* orthorhombic cesium barium palladium selenide (Cs5BaPd9Se12) (space group #42): r2SCAN formation enthalpy -0.89 eV atom⁻¹
* triclinic Ga8 Li5 Na1 Sb2 Te12 (space group #1): r2SCAN formation enthalpy -0.65 eV atom⁻¹
* Co3Pd (space group P63/mmc): r2SCAN formation enthalpy 0.01 eV atom⁻¹
* monoclinic hafnium nitride (Hf4N5) (space group #12): r2SCAN formation enthalpy -1.83 eV atom⁻¹
* CdZn2Be2S5 (space group C2): r2SCAN formation enthalpy -1.02 eV atom⁻¹
* FeNi3Ge4 (space group Pm): r2SCAN formation enthalpy -0.17 eV atom⁻¹
* trigonal C16 Hf16 Sb8 Ta4 Tl1 (space group #164): r2SCAN+rVV10 formation enthalpy -0.85 eV atom⁻¹
* orthorhombic intermetallic Mg2Rh2Hg (space group #63): LDA formation enthalpy -0.29 eV atom⁻¹
* tetragonal intermetallic CoCu2Ga7 (space group #128): r2SCAN formation enthalpy -0.08 eV atom⁻¹
* orthorhombic yttrium cobalt aluminum boride (Y12Co35AlB24) (space group #65): r2SCAN formation enthalpy -0.40 eV atom⁻¹
* monoclinic sodium copper sulfide (NaCu5S3) (space group #15): r2SCAN formation enthalpy -0.43 eV atom⁻¹
* triclinic cesium scandium carbide (CsSc22C17) (space group #2): r2SCAN formation enthalpy -0.51 eV atom⁻¹
* rhombohedral thallium rhodium ruthenium oxide (Tl4RhRu3O14) (space group #166): r2SCAN formation enthalpy -1.02 eV atom⁻¹
* tetragonal Ca2 Co2 Mg1 Na2 Si2 (space group #107): r2SCAN+rVV10 formation enthalpy -0.29 eV atom⁻¹
* monoclinic lithium zirconium tin sulfide (Li2ZrSnS4) (space group #13): r2SCAN+D3 formation enthalpy -1.40 eV atom⁻¹
* trigonal Mg12C15H16Br24 (space group #143): r2SCAN formation enthalpy -0.97 eV atom⁻¹
* rhombohedral C1 O3 Sr1 (space group #160): r2SCAN+rVV10 formation enthalpy -2.48 eV atom⁻¹; vs observed: C1 O3 Sr1 (strontianite, Pnma): formation enthalpy -1218.7 kJ/mol (298 K)
* tetragonal magnesium mercury selenide (Mg31HgSe31) (space group #99): r2SCAN+rVV10 formation enthalpy -1.42 eV atom⁻¹
* Ho3YBe4Si4 (space group P-3m1): r2SCAN formation enthalpy -0.71 eV atom⁻¹
* tetragonal tantalum oxide (Ta10O11) (space group #123): r2SCAN formation enthalpy -2.23 eV atom⁻¹
* NaTl9Te6 (space group I4/m): r2SCAN formation enthalpy -0.41 eV atom⁻¹
* orthorhombic As2 Cs4 Mg3 S2 (space group #66): HSE06+D3 formation enthalpy -1.12 eV atom⁻¹
* monoclinic barium strontium carbide (Ba3SrC6) (space group #4): r2SCAN+rVV10 formation enthalpy -0.15 eV atom⁻¹
* trigonal yttrium silver scandium sulfide (YAg4Sc3S8) (space group #156): r2SCAN formation enthalpy -1.45 eV atom⁻¹